Computed values

We ran HISS on Cr substituting for Mo in NbMoGe4 (C2/m) (1 in 6) and found that its density of states within about 0.4 eV of the Fermi level is 0.246 states/eV per atom.
When a silver substitutional on aluminum (AgAl) in manganese aluminum (No. 221) (1 in 16) is calculated with BEEF-vdW, the density of states within about 0.4 eV of the Fermi level is 0.893 states/eV per atom, the spin polarisation near the Fermi level is -30.15 %, the net spin moment of the cell is 43.73 μB and the largest spin moment on one atom is 2.869 μB.
We ran DFT-PBEsol on YPt2Al3 (P6/mmm) and found that its density of states within about 0.4 eV of the Fermi level is 0.393 states/eV per atom.
We ran hybrid DFT (HSE06) on Sc2AsSe (No. 166) and found that its density of states within about 0.4 eV of the Fermi level is 0.333 states/eV per atom.
We ran DFT-PBEsol on CaMgY2O8 (calcium magnesium yttrium oxide) (No. 8) (remark: doubtful: the average over energy may be far from the value at the Fermi level itself, and can even change the other way) and found that its density of states within about 0.4 eV of the Fermi level is 0.743 states/eV per atom.
We ran rMS-RPBEl on Pt substituting for Pd in Ba2Pd6AuB (R-3m) (1 in 24) and found that its density of states within about 0.4 eV of the Fermi level is 0.272 states/eV per atom.
When a neutral gallium self-interstitial (Ga_i) in intermetallic Ca2AgGa6Sn (No. 115) (30-atom cell) is calculated with TASK, the density of states within about 0.4 eV of the Fermi level is 0.267 states/eV per atom.
When neutral antisite aluminum on the gallium sublattice (AlGa) in intermetallic GaAl5 (No. 164) (24-atom cell) is calculated with optB86b-vdW, the density of states within about 0.4 eV of the Fermi level is 0.408 states/eV per atom.
We ran rev-vdW-DF2 on a neutral Sb vacancy in Sc4GaC2Sb (P-6m2) (32-atom cell) and found that its density of states within about 0.4 eV of the Fermi level is 0.445 states/eV per atom.
We ran hybrid DFT (HSE06) on a gallium substitutional on indium (GaIn) (11-fold site) in intermetallic Y2In3 (No. 43) (1 in 18) and found that its density of states within about 0.4 eV of the Fermi level is 0.570 states/eV per atom.
We ran MVS on neutral antisite lithium on the manganese sublattice (LiMn) in LiZrMn2Se6 (lithium zirconium manganese selenide) (No. 164) (30-atom cell) and found that its density of states within about 0.4 eV of the Fermi level is 0.310 states/eV per atom, its spin polarisation near the Fermi level is 76.25 %, its net spin moment of the cell is 15.02 μB and its largest spin moment on one atom is 3.919 μB.
We ran DFT-PBEsol on a phosphorus substitutional on nitrogen (PN) in Zr2InN (zirconium indium nitride) (No. 11) (1 in 8) and found that its density of states within about 0.4 eV of the Fermi level is 0.525 states/eV per atom.
When a gallium substitutional on silicon (GaSi) (site 2 of 5) in SnSi5 (tin silicide) (No. 36) (1 in 30) is calculated with OFR2, the density of states within about 0.4 eV of the Fermi level is 0.080 states/eV per atom.
We ran v2-sregTM on a neutral Rh-on-Co antisite in SrRhCoSi2 (I-4m2) (25-atom cell) and found that its density of states within about 0.4 eV of the Fermi level is 0.393 states/eV per atom.
When intermetallic Ba5Au2Ga (No. 69) is calculated with DFT (r2SCAN), the density of states within about 0.4 eV of the Fermi level is 0.980 states/eV per atom.
We ran hybrid DFT (HSE06) on Sc substituting for Ca in SrCaGaSi (Amm2) (1 in 7) and found that its density of states within about 0.4 eV of the Fermi level is 0.276 states/eV per atom.
When intermetallic Ca3Ni4In4 (No. 217) is calculated with DFT-PBEsol, the density of states within about 0.4 eV of the Fermi level is 0.625 states/eV per atom, the shear modulus (Hill average) is 26.17 GPa, the Young's modulus (Hill average) is 70.36 GPa, the elastic constant C11 is 96.72 GPa, the elastic constant C12 is 64.45 GPa and the elastic constant C44 is 36.20 GPa.
We ran hybrid DFT (HSE06) on a gold substitutional on zinc (AuZn) (site 2 of 3) in intermetallic Ba2Zn4In3Sn (No. 115) (1 in 16) and found that its density of states within about 0.4 eV of the Fermi level is 0.359 states/eV per atom.
When a tin substitutional on silicon (SnSi) in Mn5Si3-type Zr5Si3 (No. 193) (1 in 12) is calculated with DFT (LDA), the density of states within about 0.4 eV of the Fermi level is 0.566 states/eV per atom.
We ran BLYP on Cs2AgPbCl6 (cesium silver lead chloride) (No. 87) and found that its density of states within about 0.4 eV of the Fermi level is 0.153 states/eV per atom.
When a phosphorus substitutional on antimony (PSb) (site 2 of 3) in hexagonal Sb2Te (No. 164) (1 in 24) is calculated with DFT (LDA), the density of states within about 0.4 eV of the Fermi level is 0.166 states/eV per atom.
When an indium substitutional on germanium (InGe) in Fe5Ge3 (iron germanide) (No. 193) (1 in 12) is calculated with HSEsol (remark: doubtful: the cells may be in different spin or electronic states, so their differences needn't come from the stated change), the density of states within about 0.4 eV of the Fermi level is 0.278 states/eV per atom, the spin polarisation near the Fermi level is -11.53 %, the net spin moment of the cell is 55.3 μB and the largest spin moment on one atom is 3.222 μB.
When a calcium substitutional on magnesium (CaMg) in intermetallic Mg2Ga (No. 194) (1 in 36) is calculated with DFT-PBEsol, the density of states within about 0.4 eV of the Fermi level is 0.387 states/eV per atom.
We ran r²SCAN+SOC on neutral nitrogen at an interstitial site (N_i) in Ta3TiC2Sn2 (No. 156) (32-atom cell) and found that its density of states within about 0.4 eV of the Fermi level is 0.443 states/eV per atom.